Crystal, Symmetry, Case, expt., Theory, Remark, Calculated bandgap energy [eV]
Mo₄Ag, "I4/m, No. 87", -, -, r²SCAN, -, 0.00
Sc₄IrNi₂Zn, "R3̄m, No. 166", "ε_[11̄00] = -1%, uniaxial", -, PBEsol+DMFT, -, 0.00
Pd2AuTe6, P-31m, -, -, r2SCAN-L, -, 0.00
LiTiPb₂O₆, "R3, No. 146", "ε_[11̄00] = -1.5%, uniaxial", -, BLYP, -, 0.00
CaMgPd₂Si₂, "P3̄m1, No. 164", -, -, PBEsol+SOC, -, 0.00
BeHg₂SSe₂, "Imm2, No. 44", -, -, r²SCAN, -, 0.25
H₃CdSCl₃, "Pm, No. 6", -, -, rev-vdW-DF2, -, 1.58
NbNi2, Immm, +2.4% shear strain between [001] and [100], -, SOGGA, -, 0.00
V₂MoSi₂, "P4/mbm, No. 127", fixed Ta₂MoSi₂ cell, -, HSE06, -, 0.00
Ru₇Co, "Fm3̄m, No. 225", "(001) biaxial strain, ε = +1.6%", -, r²SCAN, -, 0.00
15R-silicon carbide, "R3m, No. 160", "ε_[11̄00] = +0.8%, uniaxial", "unstrained SiC (15R, R3m): band gap 3.02 eV (0 K, indirect)", GFN1-xTB (tight binding), -, 2.28
AuNiP, "P4/nmm, No. 129", -, -, HSEsol, -, 0.00
Rb2MgGeS4, I-42m, -, -, TASK, -, 3.99
6H-zinc sulfide, -, -, band gap 3.84 eV (6H), HSE06@PBE, -, 3.43
BaRu₂Ge₂, "Fddd, No. 70", "(010) biaxial strain, ε = +1.5%", -, r²SCAN, -, 0.00
C16H8F2N2Se2, P21/c, -, -, HSE06+D3(BJ), doubtful, 0.20
Hf₂RuAl₃, "P6₃/mmc, No. 194", "ε_[112̄0] = +3.6%, uniaxial", -, HSE06, -, 0.00
Cd₂Mg₆S₅Te₃, "P3m1, No. 156", "(0001) biaxial strain, ε = -1%", -, r2SCAN+rVV10, -, 0.88
C2HgN2Se2, P21/c, -, -, optB86b-vdW, -, 2.20
W₃RuS₄, "P1̄, No. 2", -, -, PBEsol+DMFT, -, 0.00
1T-zirconium ditelluride, "P3̄m1, No. 164", "under uniaxial strain of +2% in the [112̄0] direction, other dimensions fixed", -, r²SCAN, -, 0.00
Sc2Au, I4/mmm, -, -, MS1, -, 0.00
ZnGa₂SnO₆, "R3, No. 146", -, -, HSE06, -, 3.74
Ta₂MoWSi₂C₆, "Cm, No. 8", -, -, LDA+SOC, -, 0.00